Calculated properties

an intermediate of the gas-phase reaction Ru(C2H5)Cp(CO)2 + Si(NH2)4 → Ru(NH2)Cp(CO)2 + Si(NH2)3(CH2CH3), singlet, with both the old and the new bonds, off the path; second reactant: a molecular model of an amino group; surface modeled: silicon nitride; r2SCAN-D4//ωB97X-D3(BJ) (remark: not checked against measurements); enthalpy at 298 K relative to the separated reactants: 142.4 kJ/mol
hydroxylated α-cristobalite SiO2(101) (single silanols, 4.9 OH/nm²), N atom (in C2H8NSi; bonded to H, C and Si; accepting an H bond from O, donating an H bond to O) of the adsorbed product of the step O-SiH2(NEt2)* → O-SiH2(NHEt)* + CH2=CH2 (earlier: SiH2(NEt2)2 binds at O-H and loses NEt2 as HNEt2), adsorption density 0.61 nm⁻²; PBEsol ΔSCF on r2SCAN+rVV10 geometries (remark: its lab check passed, but had no case like this; the product may have lower forms); core-level N 1s binding energy (from the vacuum level of the adsorbate-free surface, calibrated to one measured line): 404.45 eV
(445)[1-10] symmetric tilt CSL boundary (Σ = 57) in BCC Mo; GGA-PBEsol (remark: not checked against measurements); work of separation: 4.72 J/m²
S substituting for Si at the (211) twin boundary in C11b WSi2, one solute atom per 0.85 nm²; r²SCAN (remark: not checked against measurements); segregation energy from a substitutional site in bulk WSi2 (negative if bound) (most stable site): -1.40 eV
In-P bond-breaking step in wet etching of InP (modeled by the In(OH)2(H2O)-PH2 cluster) by liquid water, hydrolytic cleavage in neat water with 3 additional explicit waters; ωB97M-V/SMD//B3LYP-D4 (remark: this method missed its lab check; rough, as its top isn't a saddle; the metal has fewer neighbors than in many solids, so may react far more easily than its film; the metal may hold too few waters; ωB97M-V's barriers on metals are below measured ones); gas-phase electronic part of the Gibbs energy barrier at 25 °C: 183.4 kJ/mol; continuum solvation part of the Gibbs energy barrier at 25 °C: -52.2 kJ/mol; zero-point part of the Gibbs energy barrier at 25 °C: -20.1 kJ/mol; thermal enthalpy part of the Gibbs energy barrier at 25 °C: 7.1 kJ/mol; entropic (-TΔS) part of the Gibbs energy barrier at 25 °C: -19.6 kJ/mol
bare Mo(110) versus amorphous SiO2 with 4.1 OH per nm², initial uptake of bis(ethylbenzene)molybdenum after the inhibitor butanal (100 Pa; a full layer wherever it stays), precursor at 10 Pa; transition-state theory on r2SCAN+rVV10 (no better than guessing on published processes) (remark: this method missed its lab check on sticking probabilities; first steps on ideal surfaces, not a film's selectivity; one patch of a glass that a learned potential made; the limits are for a further step that takes 1 s or no time; the slab has a lower form; this approach missed its lab check on selectivity; uptake on Mo(110) may be too high; uptake on SiO2 is rough); lower limit of log10 of the uptake rate on Mo(110) over that on SiO2 (150 °C): -25.1; lower limit of log10 of the uptake rate on Mo(110) over that on SiO2 (250 °C): -20.4; lower limit of log10 of the uptake rate on Mo(110) over that on SiO2 (350 °C): -17.1; upper limit of log10 of the uptake rate on Mo(110) over that on SiO2 (150 °C): -23.6; upper limit of log10 of the uptake rate on Mo(110) over that on SiO2 (250 °C): -16.5; upper limit of log10 of the uptake rate on Mo(110) over that on SiO2 (350 °C): -11.7
the gas-phase reaction WOCl4 + H2O → WOCl3(OH) + HCl; r2SCAN-D4//PBE0-D3(BJ) (remark: not checked against measurements; the barrier from the reactants' complex may be much higher); activation enthalpy at 298 K (one step, from separated reactants): 7.5 kJ/mol
TiN(111), with a full layer of O in the places of the next N, and H on one O in three versus amorphous SiO2 with 4.1 OH per nm², initial uptake of MoCl5 after the inhibitor trimethoxy(propyl)silane (100 Pa; a layer with a one-molecule gap in each cell wherever it stays), precursor at 10 Pa; transition-state theory on r2SCAN+rVV10 (no better than guessing on published processes) (remark: this method missed its lab check on sticking probabilities; first steps on ideal surfaces, not a film's selectivity; one patch of a glass that a learned potential made; the slab has a lower form; this approach missed its lab check on selectivity; uptake on SiO2 may be too low; uptake on oxidised TiN is rough); log10 of the uptake rate on oxidised TiN over that on SiO2 (250 °C): 1.0; log10 of the uptake rate on oxidised TiN over that on SiO2 (400 °C): 1.8; log10 of the uptake rate on oxidised TiN over that on SiO2 (550 °C): 2.2
substitutional Ti at a top-layer Al site of the Al-terminated Al3Ti(110) surface; rev-vdW-DF2; height of Ti above the clean surface's top atoms: 0.09 Å; displacement of Ti from the lattice site: 0.09 Å; distance from Ti to the nearest Al: 2.68 Å; distance from Ti to the nearest Ti: 2.85 Å; Bader charge of Ti: 0.55 e; largest displacement of a host atom: 0.06 Å
gas-phase dissociative electron attachment e⁻ + GaHEt → GaEt + H⁻; B2GP-PLYP-D3(BJ)//ωB97X-D3(BJ) (remark: not checked against measurements); thermochemical threshold energy at 0 K: 1.09 eV
gaseous V(NMe2)2, name: bis(dimethylamido)vanadium; binary-encounter-Bethe (BEB) theory on Hartree-Fock orbitals with an ωB97M-V threshold (remark: not checked against measurements; Hartree-Fock's electronic state may differ from DFT's); peak total electron-impact ionization cross section: 19.7 Å²; electron energy at the peak of the ionization cross section: 76 eV
amorphous indium gallium zinc oxide with an atomic ratio of In:Ga:Zn = 2:2:1, Ga atom (bonded to 6 O at 1.90 to 2.13 Å), non-defective cell, melt-quench realization 8; LAK on r2SCAN geometries (remark: such values missed their lab check; a learned potential made the glass); quadrupole coupling C_Q of ⁷¹Ga: -15.7 MHz
O vacancy near the interface of SiO2 on the ±c polar faces of 4H-SiC, interface 2, 4H-SiC (000-1) (C face)/amorphous SiO2, d = 1.7 Å into the SiO2, site bonded to 2 Si atoms; HSE06 (remark: one site in one model; one charge is only metastable; this method missed its lab check); vertical level above valence band of 4H-SiC (charge -2 to -1): 2.30 eV; relaxation energy after the vertical transition (charge -2 to -1): 1.09 eV; mass-weighted displacement ΔQ between the charge states (-1/-2): 2.8 amu^½ Å
aqueous cleavage of the Si-O bond of SiF-O at a corner of the cage Si4O6, whose other corners bear H (a cluster model of SiO2) by HF2⁻, associative pathway, 3 additional explicit waters, etchant concentration 1 mol/L; r2SCAN-D4/SMD//B3LYP-D4 (remark: this method missed its lab check); Gibbs energy of the reactant complex relative to the separated reactants (25 °C): 27.4 kJ/mol; Gibbs energy of the first transition state relative to the separated reactants (Si-F forms, 25 °C): 30.2 kJ/mol; Gibbs energy of the first intermediate relative to the separated reactants (adduct, 25 °C): -14.8 kJ/mol; Gibbs energy of the second transition state relative to the separated reactants (Si-F forms and H transfer, 25 °C): -5.4 kJ/mol; Gibbs energy of the second intermediate relative to the separated reactants (adduct, 25 °C): -42.8 kJ/mol; Gibbs energy of the product complex relative to the separated reactants (25 °C): -95.6 kJ/mol
ZnGaInO4 (P2/m, no. 10), P replacing O (P_{O}), ordered cation arrangement, O site bonded to 3 In and 1 Zn at 2.12 Å on average, net magnetization 1 μB (q = +6), 0 μB (q = +5); HISS (remark: it has rearranged away from the named sites; one charge is never the lowest (negative U); an unsure charge correction; such barriers missed their lab check, and real ones can be far lower); classical capture barrier from the configuration-coordinate curves (electron capture at charge +6): 1.38 eV; Marcus capture barrier (electron capture at charge +6): 0.83 eV; classical capture barrier from the configuration-coordinate curves (hole capture at charge +5): 0.01 eV; Marcus capture barrier (hole capture at charge +5): 0.01 eV
SiO2 on polar GaN surfaces, N vacancy (charge -1; 5.9 Å into the GaN from the interface at the N face (000-1) of GaN; nearest its centre are Ga at 1.8 Å, Ga at 1.8 Å and Ga at 1.8 Å) in a stack; PBEsol on HSE06 geometries (remark: atoms' shifts narrowly missed their lab check; one small model of the interface); initial-state N 1s binding-energy shift caused by the defect (mean over 2 atoms 3.2 Å from the defect's centre, the lower in value of 2 sorts there): -0.46 eV; initial-state N 1s binding-energy shift caused by the defect (one atom 3.2 Å from the defect's centre, the higher in value of 2 sorts there): -0.41 eV; initial-state N 1s binding-energy shift caused by the defect (mean over 3 atoms 3.3 Å from the defect's centre): -0.48 eV; initial-state Ga 2p binding-energy shift caused by the defect (one atom 3.3 Å from the defect's centre): -0.38 eV; initial-state N 1s binding-energy shift caused by the defect (one atom 3.4 Å from the defect's centre): -0.63 eV
gas-phase ion-pair formation e⁻ + NiCl2(thf) → NiCl(thf)⁺ + Cl⁻ + e⁻, thf: tetrahydrofuran; PBE0-D3(BJ)//ωB97X-D3(BJ) (remark: not checked against measurements); thermochemical threshold energy at 0 K: 7.19 eV
β-Si3N4, Li replacing Si (Li_{Si}), N_defect = 1e20 cm^-3, charge state -3, free-carrier scattering omitted; HSE06 (partly with r2SCAN force constants) + T-matrix and Boltzmann transport (remark: the same calculation in r2SCAN missed its lab check on dopants that give free carriers; the defect's scattering is probably a little low; this method makes the pure crystal's conductivity far too high); lattice thermal conductivity at 300 K (perpendicular to c): 82.5 W/(m K); lattice thermal conductivity at 300 K (along c): 150 W/(m K)
InP (F-43m, no. 216), γ-line for a rigid shift of 1/2[1-10] on the (111) plane, shuffle set, free-hole concentration of 2×10²⁰ cm⁻³; HSE06 on r2SCAN geometries (remark: not checked against measurements); unstable stacking fault energy (relaxed only along the normal): 1057 mJ/m²
the gas-phase dissociative ionization e⁻ + IrF2(NH2) → IrF(NH2)⁺ + F + 2 e⁻; r2SCAN-D4//ωB97X-D3(BJ) (remark: not checked against measurements); thermochemical threshold energy at 0 K: 12.98 eV
m-HfO2, Zr-H pair (Zr_{Hf}–H_{i}), charge -1, atom: O with 3 Hf at 2.09 to 2.29 Å and 1 Zr at 2.26 Å, 2.2 Å from the defect; r²SCAN; Bader charge of O (ground state): -1.34 e; change in the Bader charge of O (from the perfect crystal): 0.01 e
gaseous TiCpF, name: (cyclopentadienyl)fluorotitanium; ωB97M-V//ωB97X-D3(BJ) (remark: a ground state's spin is unsure); Ti 3d share of the extra electron's orbital in the relaxed anion: 87 %; C 2p share of the extra electron's orbital in the relaxed anion: 9 %; root-mean-square radius of the extra electron's orbital in the relaxed anion: 1.4 Å
AlMe2(OiPr) adsorbed on bare C54-TiSi2(001), molecular adsorption, coverage 0.64 nm⁻²; r2SCAN+rVV10 (remark: not checked against measurements; the thin slab distorts; counts from the monomer, though the vapour can be largely dimers; the surface is metastable, as it has a lower form; a bond of the surface opens); adsorption energy (negative if bound): -2.68 eV
a-TiO2 (4.1 OH/nm²), reaction MoCl5 → MoCl4* + Cl* at a full inhibitor layer of 3-hexyne (bound by hexyne + H* → C6H11*; 2.7 per nm²), A = 1.46 nm² per cell; r2SCAN+rVV10 (remark: not checked against measurements; one patch of a glass that a learned potential made); reaction energy (from the separated reactants to the adsorbed products): -0.72 eV
bare NiAl(110), S atom (bonded to 2 Ni and 2 Al of the surface) of adsorbed atomic S, coverage 1.08 per nm²; RPBE ΔSCF on r2SCAN+rVV10 geometries (remark: not checked against measurements); core-level S 2p3/2 binding-energy shift (relative to S bonded to 2 H in gaseous H2S, after adding the adsorbate-free surface's work function): -4.05 eV
clean TiN(100) slab, Hf atom (bonded to 3 N and 5 C, and to N of the surface) of intact adsorbed HfCp(NMe2)3, adsorption density 0.86 nm⁻²; RPBE ΔSCF on r2SCAN+rVV10 geometries (remark: not checked against measurements; less sure for a transition metal in a compound); core-level Hf 4f7/2 binding-energy shift (relative to Hf bonded to 3 N and 5 C in gaseous HfCp(NMe2)3, after adding the adsorbate-free surface's work function): -1.31 eV
wurtzite GaN (P63mc, no. 186), Sn-vacancy pair (Sn_{Ga}–V_{Ga}), charge -1, spin 1/2, about C1 symmetry, nucleus: N with 4 Ga at 1.94 to 1.96 Å, 2.97 Å from the atom with the most spin, the lower in isotropic coupling's size of 2 such; r2SCAN on HSE06 geometries; quadrupole coupling eQVzz/h of ¹⁴N: 0.06 MHz; net spin on the atom (in its Voronoi cell): 0.037 electrons
hexagonal La2O3 (P-3m1), Mn on La's site, net spin 4 μB at charge 0 and 5 μB at charge -1; r²SCAN (remark: one vibration describes it poorly; such values missed their lab check); Huang Rhys factor (charge 0, from the geometry of charge -1): 42; effective phonon energy (charge 0, along the 0/-1 configuration coordinate): 35 meV; effective phonon energy (charge -1, along the 0/-1 configuration coordinate): 25 meV
bare Ru(0001), reaction MoCl5 → MoCl4* + Cl* at a full inhibitor layer of acetic acid (bound by AcOH → C2H3O2* + ½ H2; 7.6 per nm²), less one molecule per cell,, 1.57 nm² cell, gas at 10 Pa; transition-state theory on optB88-vdW//r2SCAN+rVV10 (remark: not checked against measurements; from a constrained structure, not a true saddle; the adsorbed precursor is ionized, so this holds only at about one per cell; the inhibitors move aside, over an unknown barrier; the product can fall back, so it assumes a further step that takes 1 s; the top may be a constrained point on the way into the layer; with estimated vibrations); log10 of the net rate per site in s⁻¹, ignoring competing reactions (250 °C): 1.1; log10 of the net rate per site in s⁻¹, ignoring competing reactions (400 °C): -0.3; log10 of the net rate per site in s⁻¹, ignoring competing reactions (550 °C): -2.8
dissociative electron capture by Sb(NH2) in the gas phase to form Sb⁻ and NH2; B2GP-PLYP-D3(BJ)//ωB97X-D3(BJ) (remark: not checked against measurements; a ground state's spin is unsure); thermochemical threshold energy at 0 K: 1.36 eV
gaseous AlPhCl, name: chloro(phenyl)aluminium; binary-encounter-Bethe (BEB) theory on Hartree-Fock orbitals with an ωB97M-V threshold (remark: not checked against measurements); peak total electron-impact ionization cross section: 18.5 Å²; electron energy at the peak of the ionization cross section: 69 eV
gaseous RhO2, name: rhodium dioxide; binary-encounter-Bethe (BEB) theory on Hartree-Fock orbitals with an ωB97M-V threshold (remark: not checked against measurements; its ionization threshold is unsure; Hartree-Fock's electronic state may differ from DFT's); total electron-impact ionization cross section at 10 eV: 0.00140 Å²; total electron-impact ionization cross section at 12 eV: 0.103 Å²; total electron-impact ionization cross section at 15 eV: 0.540 Å²; total electron-impact ionization cross section at 20 eV: 1.78 Å²; total electron-impact ionization cross section at 30 eV: 3.88 Å²; total electron-impact ionization cross section at 50 eV: 5.90 Å²